Task: estimate the r2SCAN result for CsGaO2 in Cm.
Answer: crystal density 4.50 g/cm^3 and cohesive energy of the solid 4.28 eV atom⁻¹

Task: estimate the r2SCAN+rVV10 result for Nb1 Pb2 S2 in R3m.
Answer: magnetization M 0.00 μB per atom